| Compound | System | Method | Remark | Nuclear quadrupole coupling constant C_Q of ⁷¹Ga [MHz] |
|---|---|---|---|---|
| amorphous oxide of Ga and Zn in the atomic ratio 2:1 | Ga atom (bonded to 4 O; 2.70 Å from the defect) at an O vacancy holding one H (charge -1; as H on metal; the missing O was bonded to 3 Ga; nearest metals Ga at 1.2 Å, Ga at 1.8 Å, Ga at 2.8 Å, Ga at 2.9 Å and Zn at 3.5 Å) | LAK on r2SCAN geometries | such values missed their lab check; a learned potential made the glass; metals trap two of the electrons; the sign means little, as η is near 1 | -14.4 |